Computed values

DFT-r2SCAN predicts that SrWAs3 [C2/m] has a ⟨d⟩ from the Sr site to its 13 NNs of 3.486 Å.